Calculated properties

- TiVB3 (space group Pmma): DFT (r2SCAN) formation energy from the elements -1.02 eV/atom